Simulation summary

[HSE06] ZnMgSr₄Sb₃As in Cm: mixing energy relative to Sr₄MgZnSb₄ and Sr₄MgZnAs₄ in the Cm structure = -0.848 meV atom⁻¹